Computed values

We ran r2SCAN+U on MnIn2TiO6 (R3) and found that its highest phonon frequency is 684 cm-1, its highest longitudinal phonon frequency at gamma is 673 cm-1, its mean phonon frequency is 337 cm-1, its Debye temperature of the mean phonon frequency is 646 K, its widest phonon gap is 9 cm-1 and its zero point energy is 62.6 meV/atom.

When Nb2B3 (Cmcm) is calculated with r2SCAN (remark: without LO-TO splitting), the highest zone-center phonon is 784 cm-1.